Simulation summary

crystal, functional, onset of direct absorption at 1 per μm [eV], theoretical onset above band gap [eV], onset of direct absorption at 10 per μm [eV], direct absorption at 589 nm [per μm], efficiency of an ideal solar cell 0.5 μm thick by direct absorption [%]
alpha-niobium oxide phosphate, r2SCAN shifted to the HSE06 gap, 5.22, 0.25, 5.33, 0.00, 0.0